Calculated properties

| compound | case | functional | remark | smallest bond length d(Hf–O) [Å] | longest Hf-O bond distance [Å] | length of the Hf-O bond to the adsorbed species [Å] |
|---|---|---|---|---|---|---|
| hydroxylated (-111) surface of monoclinic HfO2 with 2.3 terminal and 2.3 bridging OH groups per nm² | surface Hf atom (bonded to 6 O, and to O of the adsorbate; 1.6 Å below the adsorbate-free surface's top heavy atom; one of 3 alike) beside intact adsorbed Co(CO)3(NO), adsorbed at a surface density of 0.76 × 10¹⁴ per cm² | r2SCAN+rVV10 | a bond of the surface opens | 2.07 | 2.28 | 2.26 |